Computed values

With LDA on r2SCAN+rVV10 geometries, we obtain for a freestanding (110)-oriented film of GeO2 in the α-PbO2 structure (Pbcn, 4 cation layers thick) (indices for (a, b, c) = (4.3, 5.3, 4.8) Å, 2 H2O(ads) per 33 Å² on each side) (remark: not checked against measurements; sensitive to the arrangement of H) an absolute difference in E_vac between the top and bottom surfaces of 0.00 eV.